Crystal & System & Theory & Remark & Result \\
\hline
gaseous RhBr2 & name: rhodium dibromide & G0W0@ωB97X-D3(BJ)//ωB97X-D3(BJ) & not checked against measurements & binding energy of occupied level 13, counted from the highest, with levels of like energy grouped 23.9 eV; binding energy of occupied level 14, counted from the highest, with levels of like energy grouped 24.3 eV \\
gaseous BEtCl & name: chloro(ethyl)boron & G0W0@ωB97X-D3(BJ)//ωB97X-D3(BJ) & not checked against measurements & binding energy of occupied level 13, counted from the highest, with levels of like energy grouped 16.8 eV; binding energy of occupied level 14, counted from the highest, with levels of like energy grouped 21.0 eV; binding energy of occupied level 15, counted from the highest, with levels of like energy grouped 24.5 eV; binding energy of occupied level 16, counted from the highest, with levels of like energy grouped 26.0 eV \\
gaseous Fe(iPr-amd) & name: (N,N'-diisopropylacetamidinato)iron & G0W0@ωB97X-D3(BJ)//ωB97X-D3(BJ) & not checked against measurements; a ground state's spin is unsure & binding energy of occupied level 13, counted from the highest, with levels of like energy grouped 12.5 eV; binding energy of occupied level 14, counted from the highest, with levels of like energy grouped 12.5 eV; binding energy of occupied level 15, counted from the highest, with levels of like energy grouped 12.5 eV; binding energy of occupied level 16, counted from the highest, with levels of like energy grouped 12.6 eV; binding energy of occupied level 17, counted from the highest, with levels of like energy grouped 12.8 eV; binding energy of occupied level 18, counted from the highest, with levels of like energy grouped 12.9 eV \\
gaseous RhMeCl2 & name: dichloro(methyl)rhodium & G0W0@ωB97X-D3(BJ)//ωB97X-D3(BJ) & not checked against measurements; a ground state's spin is unsure & binding energy of occupied level 13, counted from the highest, with levels of like energy grouped 12.9 eV; binding energy of occupied level 14, counted from the highest, with levels of like energy grouped 13.6 eV; binding energy of occupied level 15, counted from the highest, with levels of like energy grouped 13.7 eV; binding energy of occupied level 16, counted from the highest, with levels of like energy grouped 14.3 eV; binding energy of occupied level 17, counted from the highest, with levels of like energy grouped 14.8 eV; binding energy of occupied level 18, counted from the highest, with levels of like energy grouped 15.5 eV \\
gaseous TaCl3(NMe2) & name: trichloro(dimethylamido)tantalum & G0W0@ωB97X-D3(BJ)//ωB97X-D3(BJ) & not checked against measurements & binding energy of occupied level 13, counted from the highest, with levels of like energy grouped 14.1 eV; binding energy of occupied level 14, counted from the highest, with levels of like energy grouped 14.7 eV; binding energy of occupied level 15, counted from the highest, with levels of like energy grouped 16.1 eV; binding energy of occupied level 16, counted from the highest, with levels of like energy grouped 16.3 eV; binding energy of occupied level 17, counted from the highest, with levels of like energy grouped 16.7 eV; binding energy of occupied level 18, counted from the highest, with levels of like energy grouped 20.8 eV \\
gaseous ZrCl3(OEt) & name: trichloro(ethoxo)zirconium & G0W0@ωB97X-D3(BJ)//ωB97X-D3(BJ) & not checked against measurements & binding energy of occupied level 13, counted from the highest, with levels of like energy grouped 24.3 eV; binding energy of occupied level 14, counted from the highest, with levels of like energy grouped 24.6 eV; binding energy of occupied level 15, counted from the highest, with levels of like energy grouped 30.9 eV; binding energy of occupied level 16, counted from the highest, with levels of like energy grouped 38.6 eV \\
gaseous RhCp & name: (cyclopentadienyl)rhodium & G0W0@ωB97X-D3(BJ)//ωB97X-D3(BJ) & not checked against measurements & binding energy of occupied level 13, counted from the highest, with levels of like energy grouped 17.8 eV; binding energy of occupied level 14, counted from the highest, with levels of like energy grouped 22.3 eV; binding energy of occupied level 15, counted from the highest, with levels of like energy grouped 26.7 eV \\
gaseous RuF3(NH2) & name: amidotrifluororuthenium & G0W0@ωB97X-D3(BJ)//ωB97X-D3(BJ) & not checked against measurements; a ground state's spin is unsure & binding energy of occupied level 13, counted from the highest, with levels of like energy grouped 15.0 eV; binding energy of occupied level 14, counted from the highest, with levels of like energy grouped 15.0 eV; binding energy of occupied level 15, counted from the highest, with levels of like energy grouped 15.4 eV; binding energy of occupied level 16, counted from the highest, with levels of like energy grouped 16.0 eV; binding energy of occupied level 17, counted from the highest, with levels of like energy grouped 16.4 eV; binding energy of occupied level 18, counted from the highest, with levels of like energy grouped 16.6 eV \\
gaseous Si(OH)(OtBu)3 & name: tris(tert-butoxy)(hydroxy)silane & G0W0@ωB97X-D3(BJ)//ωB97X-D3(BJ) & - & binding energy of occupied level 13, counted from the highest, with levels of like energy grouped 14.2 eV; binding energy of occupied level 14, counted from the highest, with levels of like energy grouped 15.3 eV; binding energy of occupied level 15, counted from the highest, with levels of like energy grouped 15.6 eV; binding energy of occupied level 16, counted from the highest, with levels of like energy grouped 16.1 eV; binding energy of occupied level 17, counted from the highest, with levels of like energy grouped 16.6 eV; binding energy of occupied level 18, counted from the highest, with levels of like energy grouped 17.7 eV \\
gaseous Ti(NH2)3(NMe2) & name: triamido(dimethylamido)titanium & G0W0@ωB97X-D3(BJ)//ωB97X-D3(BJ) & not checked against measurements & binding energy of occupied level 13, counted from the highest, with levels of like energy grouped 25.2 eV; binding energy of occupied level 14, counted from the highest, with levels of like energy grouped 27.0 eV \\
gaseous SiCl2(SMe2) & name: dichloro(dimethyl sulfide)silicon & G0W0@ωB97X-D3(BJ)//ωB97X-D3(BJ) & - & binding energy of occupied level 13, counted from the highest, with levels of like energy grouped 16.4 eV; binding energy of occupied level 14, counted from the highest, with levels of like energy grouped 16.8 eV \\
gaseous FeBr(CO)4 & name: bromotetracarbonyliron & G0W0@ωB97X-D3(BJ)//ωB97X-D3(BJ) & not checked against measurements & binding energy of occupied level 13, counted from the highest, with levels of like energy grouped 10.7 eV; binding energy of occupied level 14, counted from the highest, with levels of like energy grouped 15.3 eV; binding energy of occupied level 15, counted from the highest, with levels of like energy grouped 15.5 eV; binding energy of occupied level 16, counted from the highest, with levels of like energy grouped 15.5 eV; binding energy of occupied level 17, counted from the highest, with levels of like energy grouped 16.7 eV; binding energy of occupied level 18, counted from the highest, with levels of like energy grouped 17.0 eV \\
gaseous Si(OMe)3(Me-amd) & name: (N,N'-dimethylacetamidinato)trimethoxysilane & G0W0@ωB97X-D3(BJ)//ωB97X-D3(BJ) & - & binding energy of occupied level 13, counted from the highest, with levels of like energy grouped 14.3 eV; binding energy of occupied level 14, counted from the highest, with levels of like energy grouped 14.7 eV; binding energy of occupied level 15, counted from the highest, with levels of like energy grouped 14.8 eV; binding energy of occupied level 16, counted from the highest, with levels of like energy grouped 15.0 eV; binding energy of occupied level 17, counted from the highest, with levels of like energy grouped 15.3 eV; binding energy of occupied level 18, counted from the highest, with levels of like energy grouped 15.4 eV \\
gaseous NiPr2 & name: diisopropylaminyl radical & G0W0@ωB97X-D3(BJ)//ωB97X-D3(BJ) & not checked against measurements & binding energy of occupied level 13, counted from the highest, with levels of like energy grouped 15.8 eV; binding energy of occupied level 14, counted from the highest, with levels of like energy grouped 16.5 eV; binding energy of occupied level 15, counted from the highest, with levels of like energy grouped 18.4 eV; binding energy of occupied level 16, counted from the highest, with levels of like energy grouped 19.5 eV; binding energy of occupied level 17, counted from the highest, with levels of like energy grouped 22.4 eV; binding energy of occupied level 18, counted from the highest, with levels of like energy grouped 23.0 eV \\
gaseous GaMe(OAc) & name: (acetato)(methyl)gallium & G0W0@ωB97X-D3(BJ)//ωB97X-D3(BJ) & not checked against measurements & binding energy of occupied level 13, counted from the highest, with levels of like energy grouped 18.7 eV; binding energy of occupied level 14, counted from the highest, with levels of like energy grouped 22.1 eV; binding energy of occupied level 15, counted from the highest, with levels of like energy grouped 24.5 eV; binding energy of occupied level 16, counted from the highest, with levels of like energy grouped 26.0 eV; binding energy of occupied level 17, counted from the highest, with levels of like energy grouped 30.4 eV; binding energy of occupied level 18, counted from the highest, with levels of like energy grouped 33.6 eV \\
gaseous SiCl3(acac) & name: (acetylacetonato)trichlorosilane & G0W0@ωB97X-D3(BJ)//ωB97X-D3(BJ) & - & binding energy of occupied level 13, counted from the highest, with levels of like energy grouped 14.7 eV; binding energy of occupied level 14, counted from the highest, with levels of like energy grouped 15.2 eV; binding energy of occupied level 15, counted from the highest, with levels of like energy grouped 15.9 eV; binding energy of occupied level 16, counted from the highest, with levels of like energy grouped 16.0 eV; binding energy of occupied level 17, counted from the highest, with levels of like energy grouped 16.2 eV; binding energy of occupied level 18, counted from the highest, with levels of like energy grouped 16.6 eV \\
gaseous Mo(CO)4(PMe3) & name: tetracarbonyl(trimethylphosphine)molybdenum & G0W0@ωB97X-D3(BJ)//ωB97X-D3(BJ) & not checked against measurements & binding energy of occupied level 13, counted from the highest, with levels of like energy grouped 15.3 eV; binding energy of occupied level 14, counted from the highest, with levels of like energy grouped 15.4 eV; binding energy of occupied level 15, counted from the highest, with levels of like energy grouped 15.4 eV; binding energy of occupied level 16, counted from the highest, with levels of like energy grouped 15.9 eV; binding energy of occupied level 17, counted from the highest, with levels of like energy grouped 17.5 eV; binding energy of occupied level 18, counted from the highest, with levels of like energy grouped 18.1 eV \\
gaseous SiMe2(NHSiMe3) & name: dimethyl(trimethylsilylamido)silicon & G0W0@ωB97X-D3(BJ)//ωB97X-D3(BJ) & not checked against measurements & binding energy of occupied level 13, counted from the highest, with levels of like energy grouped 16.3 eV; binding energy of occupied level 14, counted from the highest, with levels of like energy grouped 16.5 eV; binding energy of occupied level 15, counted from the highest, with levels of like energy grouped 22.0 eV; binding energy of occupied level 16, counted from the highest, with levels of like energy grouped 22.7 eV; binding energy of occupied level 17, counted from the highest, with levels of like energy grouped 25.9 eV \\
gaseous Hdmap & name: 1-dimethylamino-2-propanol & G0W0@ωB97X-D3(BJ)//ωB97X-D3(BJ) & - & binding energy of occupied level 13, counted from the highest, with levels of like energy grouped 17.2 eV; binding energy of occupied level 14, counted from the highest, with levels of like energy grouped 19.3 eV \\
gaseous ZrCpBr2 & name: dibromo(cyclopentadienyl)zirconium & G0W0@ωB97X-D3(BJ)//ωB97X-D3(BJ) & not checked against measurements & binding energy of occupied level 13, counted from the highest, with levels of like energy grouped 23.0 eV; binding energy of occupied level 14, counted from the highest, with levels of like energy grouped 23.3 eV; binding energy of occupied level 15, counted from the highest, with levels of like energy grouped 27.7 eV; binding energy of occupied level 16, counted from the highest, with levels of like energy grouped 36.6 eV; binding energy of occupied level 17, counted from the highest, with levels of like energy grouped 37.2 eV \\
gaseous NiCp2 & name: bis(cyclopentadienyl)nickel & G0W0@ωB97X-D3(BJ)//ωB97X-D3(BJ) & not checked against measurements & binding energy of occupied level 13, counted from the highest, with levels of like energy grouped 13.0 eV; binding energy of occupied level 14, counted from the highest, with levels of like energy grouped 13.5 eV; binding energy of occupied level 15, counted from the highest, with levels of like energy grouped 13.7 eV; binding energy of occupied level 16, counted from the highest, with levels of like energy grouped 13.9 eV; binding energy of occupied level 17, counted from the highest, with levels of like energy grouped 17.3 eV; binding energy of occupied level 18, counted from the highest, with levels of like energy grouped 17.5 eV \\
gaseous W(CO)(N2) & name: carbonyl(dinitrogen)tungsten & G0W0@ωB97X-D3(BJ)//ωB97X-D3(BJ) & not checked against measurements; a ground state's spin is unsure & binding energy of occupied level 13, counted from the highest, with levels of like energy grouped 33.4 eV; binding energy of occupied level 14, counted from the highest, with levels of like energy grouped 34.8 eV \\
gaseous FeCp(CO) & name: carbonyl(cyclopentadienyl)iron & G0W0@ωB97X-D3(BJ)//ωB97X-D3(BJ) & not checked against measurements & binding energy of occupied level 13, counted from the highest, with levels of like energy grouped 13.2 eV; binding energy of occupied level 14, counted from the highest, with levels of like energy grouped 13.3 eV; binding energy of occupied level 15, counted from the highest, with levels of like energy grouped 13.6 eV; binding energy of occupied level 16, counted from the highest, with levels of like energy grouped 13.8 eV; binding energy of occupied level 17, counted from the highest, with levels of like energy grouped 15.2 eV; binding energy of occupied level 18, counted from the highest, with levels of like energy grouped 15.4 eV \\
gaseous MoH2Cl2 & name: dichlorodihydridomolybdenum & G0W0@ωB97X-D3(BJ)//ωB97X-D3(BJ) & not checked against measurements & binding energy of occupied level 13, counted from the highest, with levels of like energy grouped 13.7 eV; binding energy of occupied level 14, counted from the highest, with levels of like energy grouped 14.0 eV; binding energy of occupied level 15, counted from the highest, with levels of like energy grouped 25.0 eV \\
gaseous TaF5(thf) & name: pentafluoro(tetrahydrofuran)tantalum & G0W0@ωB97X-D3(BJ)//ωB97X-D3(BJ) & not checked against measurements & binding energy of occupied level 13, counted from the highest, with levels of like energy grouped 16.4 eV; binding energy of occupied level 14, counted from the highest, with levels of like energy grouped 16.7 eV; binding energy of occupied level 15, counted from the highest, with levels of like energy grouped 16.9 eV; binding energy of occupied level 16, counted from the highest, with levels of like energy grouped 18.4 eV; binding energy of occupied level 17, counted from the highest, with levels of like energy grouped 18.7 eV; binding energy of occupied level 18, counted from the highest, with levels of like energy grouped 21.1 eV \\
gaseous Se(iPr)2 & name: diisopropylselenium & G0W0@ωB97X-D3(BJ)//ωB97X-D3(BJ) & - & binding energy of occupied level 13, counted from the highest, with levels of like energy grouped 19.4 eV \\
gaseous NiCl2(OMe2) & name: dichloro(dimethyl ether)nickel & G0W0@ωB97X-D3(BJ)//ωB97X-D3(BJ) & not checked against measurements & binding energy of occupied level 13, counted from the highest, with levels of like energy grouped 12.2 eV; binding energy of occupied level 14, counted from the highest, with levels of like energy grouped 12.5 eV; binding energy of occupied level 15, counted from the highest, with levels of like energy grouped 13.3 eV; binding energy of occupied level 16, counted from the highest, with levels of like energy grouped 13.5 eV; binding energy of occupied level 17, counted from the highest, with levels of like energy grouped 13.9 eV; binding energy of occupied level 18, counted from the highest, with levels of like energy grouped 13.9 eV \\
gaseous ZrCl3(NHtBu) & name: (tert-butylamido)trichlorozirconium & G0W0@ωB97X-D3(BJ)//ωB97X-D3(BJ) & not checked against measurements & binding energy of occupied level 13, counted from the highest, with levels of like energy grouped 15.8 eV; binding energy of occupied level 14, counted from the highest, with levels of like energy grouped 15.9 eV; binding energy of occupied level 15, counted from the highest, with levels of like energy grouped 16.6 eV; binding energy of occupied level 16, counted from the highest, with levels of like energy grouped 18.9 eV; binding energy of occupied level 17, counted from the highest, with levels of like energy grouped 22.9 eV; binding energy of occupied level 18, counted from the highest, with levels of like energy grouped 24.2 eV \\
gaseous PMe2Ph & name: dimethyl(phenyl)phosphine & G0W0@ωB97X-D3(BJ)//ωB97X-D3(BJ) & - & binding energy of occupied level 13, counted from the highest, with levels of like energy grouped 16.9 eV; binding energy of occupied level 14, counted from the highest, with levels of like energy grouped 17.9 eV; binding energy of occupied level 15, counted from the highest, with levels of like energy grouped 19.7 eV \\
gaseous Sc(vinyl)Cl2 & name: dichloro(vinyl)scandium & G0W0@ωB97X-D3(BJ)//ωB97X-D3(BJ) & not checked against measurements & binding energy of occupied level 13, counted from the highest, with levels of like energy grouped 39.7 eV \\
gaseous PtI3 & name: platinum triiodide & G0W0@ωB97X-D3(BJ)//ωB97X-D3(BJ) & not checked against measurements & binding energy of occupied level 13, counted from the highest, with levels of like energy grouped 12.0 eV; binding energy of occupied level 14, counted from the highest, with levels of like energy grouped 12.4 eV; binding energy of occupied level 15, counted from the highest, with levels of like energy grouped 12.9 eV; binding energy of occupied level 16, counted from the highest, with levels of like energy grouped 13.1 eV; binding energy of occupied level 17, counted from the highest, with levels of like energy grouped 13.1 eV; binding energy of occupied level 18, counted from the highest, with levels of like energy grouped 13.4 eV \\
gaseous RuMeF3 & name: trifluoro(methyl)ruthenium & G0W0@ωB97X-D3(BJ)//ωB97X-D3(BJ) & not checked against measurements; a ground state's spin is unsure & binding energy of occupied level 13, counted from the highest, with levels of like energy grouped 15.3 eV; binding energy of occupied level 14, counted from the highest, with levels of like energy grouped 15.5 eV; binding energy of occupied level 15, counted from the highest, with levels of like energy grouped 15.6 eV; binding energy of occupied level 16, counted from the highest, with levels of like energy grouped 16.0 eV; binding energy of occupied level 17, counted from the highest, with levels of like energy grouped 16.1 eV; binding energy of occupied level 18, counted from the highest, with levels of like energy grouped 16.8 eV \\